DFT results

a-InGaZnO4 (low density, 5.53 g/cc), In atom (bonded to 5 O; to 6 O without the defect; 2.73 Å from the defect) at an O vacancy holding one H (charge +1; as H on metal; the missing O was bonded to 2 In and 1 Ga; nearest metals Ga at 2.0 Å, In at 2.1 Å, In at 2.7 Å, Ga at 3.0 Å and Zn at 3.3 Å) | r²SCAN (remark: not checked against measurements; a learned potential made the glass; without the cell's charged background, about 0.2 eV higher per unit of positive charge; with the core hole its sign may differ) | initial-state contribution to the In 1s binding energy shift from the average over In atoms in the defect-free film: 0.23 eV | In 1s binding energy shift in the initial-state approximation, relative to the same atom without the defect: 0.33 eV